Calculated properties

Formula	System	Functional	Remark	Net Ni growth per cycle (300 °C) [atoms/nm²]	Net Ni growth per cycle (400 °C) [atoms/nm²]
thermal ALD of Ni on Ni(111) from Ni(acac)2, then AlH3(N(CH3)3)	doses: 10 Pa for 2 s then 100 Pa for 10 s, with 5 s purges, acac: acetylacetonate	a mean-field microkinetic model on rev-vdW-DF2 (worse than guessing on published processes)	this model missed its lab check; may miss an oxide, with no Hubbard U; the model has no sink for the precursor's carbon, so any that stays limits growth; the cycles deposit an excess of the co-reactant's metal, off the film's composition, with solid NiAl favoured; the co-reactant alone keeps depositing its own metal	0.43	0.49